DFT results

crystal; symmetry; case; theory; remark; result
wurtzite AlN; P63mc; B on Al's site next to Zr on Al's site, charge -1, spin 1, about Cs symmetry, nucleus: Al with 4 N at 1.87 to 1.90 Å, 5.39 Å from the atom with the most spin, mean of 2 alike; DD-PBE0 on HSE06 geometries; sensitive to the k-mesh; "²⁷Al nuclear quadrupole coupling constant (NQCC) 2.09 MHz; Voronoi atomic spin population ρ 0.009 electrons"
HfZrO4; Pc; Y-H pair (Y_Zr–H_i), net spin 0 μB at charge 0 and 1 μB at charge -1; DD-r²SCAN; "one charge is never the lowest (negative U); such values missed their lab check"; Franck-Condon photoionization energy for electron release from charge -1 1.78 eV
amorphous InGaZnO_x (In/Ga/Zn molar ratio 5/1/6); -; O atom (bonded to 2 In, 1 Ga and 1 Zn at 1.84 to 2.52 Å), defect-free, quenched sample 7; LAK on r²SCAN geometries; "such values missed their lab check; a learned potential made the glass"; ¹⁷O quadrupole coupling C_Q (eQV_zz/h) 3.03 MHz
SiF2I2 adsorbed on Si-terminated ZrSi2(021) (axes c < a < b); -; -; RPBE//rev-vdW-DF2; "the same calculation in rev-vdW-DF2 missed its lab check; some starts fell apart, so it may be short-lived"; "adsorption energy E_ads (negative = bound) 0.26 eV; reaction energy of formation from gaseous HF, SiH4, HI and H2 -3.11 eV"
polar orthorhombic (Pca21) Hf0.75Zr0.25O2 with Mg on 6.25% of the cation sites and compensating vacancies on 3.12% of the O sites; -; stress-free, one quasi-random Hf23Zr7Mg2O62 cell; LDA; not checked against measurements; "a 5.161 Å; cell parameter b 4.991 Å; unit-cell edge c 5.022 Å"
Si-Si bond rupture of SiF2-Si under attack by F⁻ (with NH4⁺) in aqueous solution, on an edge of a ten-atom cage of silicon with H caps, as on a (100) face (cluster model); -; 3 further explicit waters, etchant at 1 mol/L, its parts already together, associative path; ωB97M-V/SMD//B3LYP-D4; this method missed its lab check; "complexation free energy at 25 °C (reactant complex minus separated reactants) 10.8 kJ/mol; Gibbs free energy change at 25 °C from the separated reactants to transition state 1 (Si-F bond-forming step) 14.4 kJ/mol; Gibbs free energy at 25 °C of adduct intermediate Int1 referenced to the infinitely separated reactants -13.3 kJ/mol; relative free energy of the bond-cleaved second intermediate bearing a new group on its center (25 °C, sum of isolated reactants set to zero) 35.3 kJ/mol; ΔG(isolated reactants → IM3) at 25 °C (bond broken and new group on the center in IM3) 26.1 kJ/mol; G_rel of the 4th TS (H transfer, 25 °C, zero at separated reactants) 32.5 kJ/mol"
gallium zinc oxide (amorphous, 1 Ga per 5 Zn); -; O atom (bonded to 1 Ga and 3 Zn at 1.89 to 2.06 Å), defect-free, quenched sample 7; LAK on r²SCAN geometries; "such values missed their lab check; a learned potential made the glass; the sign means little, as η is near 1"; ¹⁷O quadrupole coupling C_Q (eQV_zz/h) 2.34 MHz
TiN(001)/monoclinic HfO2(010)/TiN(001) capacitor with excess oxygen (3.7 atoms/nm²); -; "Si on Hf's site (3.6 Å into the monoclinic HfO2(010) from the electrode's outer plane; nearest its centre are Si at 0.0 Å, O at 1.6 Å and O at 1.6 Å) in a stack"; PBEsol on r²SCAN geometries; "atoms' shifts narrowly missed their lab check; one small model of the interface; includes a wider rearrangement of the stack"; "initial-state contribution to the defect-induced Hf 4f binding-energy shift ΔEB of an individual atom 3.5 Å from the defect center (algebraically higher of 2 distinct shifts at that distance) 0.08 eV; initial-state Hf 4f binding energy shift due to the defect, for a single atom 3.6 Å from the defect centre 0.26 eV; initial-state Hf 4f binding energy shift due to the defect, for a single atom 3.7 Å from the defect centre -0.03 eV"